DFT results

Q: What does GGA-PBEsol give for ordered CdS$_{0.2}$Te$_{0.8}$ (C2/m, #12)?
A: The computed band gap is 0.00 eV.

Q: What does HISS give for InSbS3 (C2/m)?
A: The computed band gap is 2.01 eV.

Task: estimate the HSE result for Ca6 Ga1 Zn5(010) surface (Cmmm, #65) (22.9 Å film).
Answer: computed band gap 0.00 eV

Task: estimate the PBEsol+D3(BJ) result for As1 Ge5 (C2/m, #12).
Answer: computed band gap 0.00 eV

Q: What does BEEF-vdW give for ordered Cd$_{0.8}$Zn$_{0.2}$Se$_{0.4}$Te$_{0.6}$(010) surface (Imm2, #44) (4.4 Å film)?
A: The computed band gap is 1.66 eV.

Q: What does HSE give for LiC$_2$HO$_2$(010) surface (P$\bar{1}$, #2) (9.4 Å film)?
A: The computed band gap is 4.71 eV.

Task: estimate the HISS result for Au1 Pt5(110) surface (P4/mmm, #123) (9.9 Å film).
Answer: computed band gap 0.00 eV

Task: estimate the r²SCAN result for Ni1 Zn4 Zr5 (P4/mmm, #123).
Answer: computed band gap 0.00 eV